amorphous SiO2 with a surface OH concentration of 4.1 per nm², reaction (O)2Hf(NEtMe)2* + H2O → (O)2Hf(NEtMe)(OH)* + HNEtMe (co-reactant's ligand exchange; following O-H* + Hf(NEtMe)4 → O-Hf(NEtMe)3* + HNEtMe and then O-H* + O-Hf(NEtMe)3* → (O)2Hf(NEtMe)2* + HNEtMe; the grafted Hf is bonded to two O of the surface), surface supercell of 1.45 nm² / transition-state theory on ωB97M-V//r²SCAN+rVV10 (remark: r2SCAN+rVV10 missed its lab check on barriers; one patch of a glass that a learned potential made; the products lie above the transition state; the reference surface relaxed to a lower form) / common logarithm of the rate constant in s⁻¹ for the adsorbed reactant to cross the barrier at 100 °C: 9.2 / common logarithm of the rate constant in s⁻¹ for the adsorbed reactant to cross the barrier at 200 °C: 9.8 / common logarithm of the rate constant in s⁻¹ for the adsorbed reactant to cross the barrier at 300 °C: 10.3 / common logarithm of the rate constant in s⁻¹ for the adsorbed reactant to cross the barrier at 400 °C: 10.6